| compound | symmetry | case | method | remark | result |
|---|---|---|---|---|---|
| a-Ga-Zn-O (cation ratio Ga:Zn = 5:1) | - | Zn atom (neighbours O at 1.88, 1.91, 2.01 and 2.31 Å; nearest metal Ga at 2.89 Å; 2.7 Å from the defect) at interstitial H (charge +1; as a hydroxyl; nearest metals Ga at 2.4 Å, Ga at 2.4 Å, Ga at 2.6 Å, Zn at 2.7 Å and Zn at 3.1 Å) | HSE06 on r2SCAN geometries | such values missed their lab check; a learned potential made the glass; the sign means little, as η is near 1 | ⁶⁷Zn NMR quadrupolar coupling parameter C_Q -39.7 MHz; EFG asymmetry parameter η 0.93 |
| MoN (molybdenum mononitride) | #62 | one Cl atom captured by the Mo monovacancy, Cl environment: 5 Mo + 6 N, off-lattice host N | RPBE on rescaled r2SCAN geometries | not checked against measurements; the small cell strains the interstitial, raising its energy | Eb of interstitial Cl to the vacancy (no ZPE, Eb > 0 for attraction) 1.91 eV; Eb(Cl–vacancy) for interstitial Cl (positive = bound, incl. r²SCAN ZPE) 1.92 eV |
| VN (vanadium mononitride) | #187 | Mg on the vanadium site, chemical potentials bounded by the elemental phases or spontaneous vacancy formation, competing compounds not considered | r2SCAN | not checked against measurements; a structure wasn't relaxed in its final electronic state | Mg impurity formation energy in the V-rich limit, referenced to bulk Mg 3.01 eV; Mg impurity formation energy in the N-rich limit, referenced to bulk Mg 0.30 eV |
| TiN (titanium mononitride) | #225 | one C atom captured by the Ti monovacancy, C with 1 N in its coordination shell, host N pushed out of the lattice sites | r2SCAN | rough, from a coarse k-mesh | relaxation volume 4.1 Å3 |
| third intermediate (INT3) in the aqueous HCl cleavage of the Ge-O bond of Ge(OH)-OGeOH, a cluster model of GeO | - | 3 further explicit waters, etchant at 1 mol/L, its parts already together, associative path; at this point: adduct | ωB97M-V/SMD//B3LYP-D4 | - | WBI of the Ge–O bond to the leaving group 0.49; IAO charge on the central Ge atom 0.91 e; leaving-oxygen IAO charge -0.76 e |
| gas-phase reaction GaH2(CH3) + H2 → GaH3 + CH4 | - | - | transition-state theory with Eckart tunneling on PBE0-D3(BJ)//ωB97X-D3(BJ) | the same calculation in ωB97M-V missed its lab check on rates | log10 of the bimolecular rate constant in cm³/(molecule·s) at 100 °C (high-pressure limit) -27.9; log10 of the bimolecular rate constant in cm³/(molecule·s) at 200 °C (high-pressure limit) -24.8; log10 of the bimolecular rate constant in cm³/(molecule·s) at 300 °C (high-pressure limit) -22.6; log10 of the bimolecular rate constant in cm³/(molecule·s) at 400 °C (high-pressure limit) -21.1 |
| hafnon (hafnium orthosilicate) | - | Sb on the Hf site, N↑ − N↓ equivalent to 0 μB at q = +1 and 1 μB at q = 0 | HISS | one charge is never the lowest (negative U) | configuration coordinate displacement ΔQ for the +1/0 transition 1.87 amu^½ Å; largest atomic displacement between the +1 and 0 charge states 0.12 Å |
| HfF4(-111) | - | reaction Hf(C2H5)3* + F* → Hf vacancy + HfF(C2H5)3(g) at a top Hf atom (originally bonded to 6 F), 1.78 nm² cell | RPBE//r2SCAN+rVV10 | not checked against measurements | energy change on desorption of the etch product 0.13 eV |
| SiO2(101) surface (α-cristobalite) bearing 4.9 OH/nm² as single silanols | - | reaction O-Co(C5H5)* + H2S → O-Co(SH)* + CpH (co-reactant's ligand exchange; following O-H* + CoCp2 → O-Co(C5H5)* + CpH; the grafted Co is bonded to one O and one OH of the surface), slab model with a 1.63 nm² lateral cell | ωB97M-V//r2SCAN+rVV10 | not checked against measurements; the reference surface isn't in its lowest form | desorption energy of the gas-phase product 0.30 eV |
| bixbyite indium sesquioxide | #206 | complex formed by a vacant In site and Hf on the In site, minimum-energy configuration at every charge state | HSE06 | not checked against measurements | charge-state -2 relaxation volume, Fermi level pinned to the valence band edge 5.2 Å3; relaxation volume for q = -2, EF at the CBM -6.7 Å3; min. slope of formation energy vs. (001) biaxial tensile strain across orientational variants of the defect, q = -2, EF = VBM -77 meV/%; max. slope of formation energy vs. (001) biaxial tensile strain across orientational variants of the defect, q = -2, EF = VBM -44 meV/%; dE_f/dε for uniaxial stress ∥ [110] (ε > 0 in tension, q = -2, EF = E_VBM, min. over orientations) -45 meV/%; upper limit over orientations of the formation energy vs. tensile strain slope, uniaxial stress along [110], charge -2, Fermi energy at the valence band edge 11 meV/% |
| rutile SnO2 | P42/mnm | Ag on Sn's site, charge -1, spin 1, about D2h symmetry, nucleus: Sn with 6 O at 2.02 to 2.08 Å, 3.72 Å from the atom with the most spin, mean of 4 alike | PBEsol on HSE06 geometries | - | atomic spin population (Voronoi partitioning) 0.005 electrons |
| (001) silicon with Hf0.5Zr0.5O2 over an interlayer of SiO2 | - | Si atom (bonded to 4 O at 1.60 to 1.70 Å; 2.3 Å from the defect's centre; 2.4 Å into the amorphous SiO2 from the Si/SiO2 interface at the channel's lower face) at interstitial H (charge +1; 2.8 Å into the amorphous SiO2 from the SiO2/Hf0.5Zr0.5O2 interface nearest the channel's lower face) in a stack | PBEsol ΔSCF on HSE06 geometries | atoms' shifts narrowly missed their lab check; one small model of the interface; the frozen core made Si's shifts 12% too large in test molecules | ΔBE (Si 2p, same atom, with defect minus without) 0.86 eV; Si 2p binding-energy shift excluding final-state screening, vs. the same atom with no defect 0.81 eV; Si 2p ΔBE, final-state part (with defect minus without, same atom) 0.05 eV |
| hydroxylated m-HfO2(-111) slab with 2.3 singly coordinated and 2.3 bridge-bonded OH groups per nm² of surface | - | W atom (in C12H30N4W; bonded to 4 N, and to 2 O of the surface) of reacted W(NtBu)2(NMe2)2 (turned into C12H31N4OW (with OH from the slab, on Hf and O)), surface coverage 0.57 nm⁻² | r2SCAN+rVV10 | other products may be lower | shortest W–N bond length 1.75 Å; maximum W–N bond length 2.17 Å; shortest W–O_surf bond distance 2.09 Å; d_max(W–O_surf) 2.23 Å; height along the surface normal, measured from the adsorbate-free slab's topmost heavy atom 1.0 Å |
| grain-boundary diffusion of Ti in the fcc Ir Σ5 (001) twist boundary | - | - | RPBE | the same calculation in r2SCAN missed its lab check | substitutional Ti energy relative to the most stable Ti site there 0.00 eV; substitutional titanium–iridium vacancy pair energy relative to the most stable titanium state there 1.16 eV; Ti interstitial(cy) energy relative to the Ti ground-state configuration there 2.31 eV |
| amorphous Al2O3 surface with an OH density of 7.2 nm⁻² | - | etch step *Al + *OH + HF(g) → *Al-F + H2O(g) (HF turning OH into H2O), periodic surface cell, 1.11 nm² in area | RPBE//r2SCAN+rVV10 | not checked against measurements; a barrierless path may exist; one patch of a glass that a learned potential made; other bonds change too; the surface is metastable, as it has a lower form | E(TS) − E(adsorbed state) 0.46 eV; apparent activation barrier relative to the separated reactants -0.16 eV; ETS − E_products(ads) -0.11 eV |
| HfZrO4 (hafnium zirconate) | #7 | complex formed by Y on the Zr site and W on the Hf site, polar orthorhombic phase, Hf and Zr in alternate (001) planes, charge -1, spin 1, about C1 symmetry, nucleus: Hf with 7 O at 2.03 to 2.26 Å, 3.48 Å from the atom with the most spin | HSE06 | hardly checked against measurements for such a metal; the isotropic part lacks core polarization | ¹⁷⁷Hf A-tensor eigenvalue of smallest magnitude 5.27 MHz; ¹⁷⁷Hf principal hyperfine coupling constant (middle by magnitude) 5.61 MHz; hafnium-177 hyperfine interaction tensor eigenvalue farthest from zero 6.25 MHz |